Computed values

compound & space group & method & result \\
\hline
BNH2Br2 & Cmc21 & HSE06 & calculated minimum direct energy gap 6.08 eV; calculated energy gap including spin-orbit interaction 6.05 eV \\
B1 Na2 O3 Tl1 & Pmmn & HSE06 & calculated minimum direct energy gap 3.71 eV; calculated energy gap including spin-orbit interaction 3.50 eV; calculated direct band gap with SOC 3.50 eV \\